DFT results

According to PBEsol, Na2Li2InVO6 (Cm) (remark: doubtful: the cell and its end members may not have kept one structure) has an E_mix (ref. Li4InVO6 and Na4InVO6, both Cm) of 60.85 meV per atom.